First-principles data

rev-vdW-DF2 predicts that an atomically thin sheet of NaSbSeTe (uniaxially strained by +1.2% along a shortest lattice vector) has a CBM depth below vacuum of 4.52 eV.
MACE-MPA-0 (machine-learned potential) gives CoMnOsSi (space group F4̄3m) a heat of formation of -0.32 eV/atom.
WC predicts that 4H-silicon carbide (relaxed from P63mc polymorph 2) has a heat of formation of -0.26 eV/atom. As measured, SiC (P63mc) has a formation enthalpy of -66.6 kJ/mol, or -0.345 eV/atom (4H).
RPBE predicts that LiV2O4 (space group Fd-3m) has a calculated Eg of 0.00 eV.
r²SCAN predicts that TiSi₂O₆ (space group C2) ((100) biaxial strain, ε∥ = +1%, ε⊥ = 0) has a calculated lowest direct band-gap energy E_dir of 4.769 eV.
r²SCAN predicts that SiSn (space group P63/mmc) has a heat of formation of 0.49 eV/atom.
GGA-PBEsol predicts that CoFeMn₂V₂Ti₂ (space group P4mm) (+2% [001] uniaxial strain, lateral dimensions fixed) has an avg. NN distance rNN of 2.484 Å, a shortest bond length from Co to its first coordination sphere of 2.508 Å and a longest center-to-vertex distance in the Co coordination polyhedron of 3.065 Å.
GGA-PBEsol gives WTiLi₂O₆ (space group R3) (at 3 GPa) a cell volume per atom of 10.1 A^3/atom.
PET-OMAD-S (machine-learned potential) predicts that VHf₂CN₂ (space group Imm2) (under biaxial strain of -1.5% in the (010) plane) (remark: not the ground state) has a cell volume per atom of 10.5 A^3/atom.
MACE-MPA-0+D3(BJ) (machine-learned potential) predicts that In₄TeSeS₂ (space group P3m1) (under biaxial strain of +1% in the (0001) plane) has an E_strained − E_unstrained of 1.411 meV per atom and an avg. in-plane stress (+ = tension) of 0.740 GPa.
PBE+D3(BJ) predicts that trigonal tellurium (space group P3₁21) (+2.25% [11̄00]/[112̄0] shear strain) has an avg. NN distance rNN of 2.914 Å, a shortest bond length from Te to its first coordination sphere of 2.913 Å and a longest center-to-vertex distance in the Te coordination polyhedron of 2.919 Å.
CHGNet 0.3.0 (machine-learned potential) gives InZnY (space group Imma) (+1.5% strain applied along the [010] axis) a cell volume per atom of 22.5 A^3/atom.
GGA-PBE gives PbSiGe₂ (space group Pmm2) (+0.8% strain applied along the [100] axis) a density of states within about 0.2 eV of the Fermi energy of 0.089 states/eV per atom, an E_strained − E_unstrained of 0.395 meV per atom and an axial stress under uniaxial loading (tensile positive) of 0.581 GPa.
MACE-MPA-0 (machine-learned potential) gives Mg₂Cd₄S₃Se₃ (space group P3m1) a cell volume per atom of 27.2 A^3/atom.
PBE+U gives CoAl2O4 (space group Fd-3m) a heat of formation of -2.87 eV/atom. As measured, it has a formation enthalpy of -1946.8 kJ/mol (cubic, 298 K).
PET-MAD-S 1.6+D3(BJ) (machine-learned potential) predicts that cubic gallium(III) nitride has a heat of formation of -0.72 eV/atom. Experiment gives GaN (P63mc) a formation enthalpy of -37.7 kcal/mol (N2 equilibrium pressure).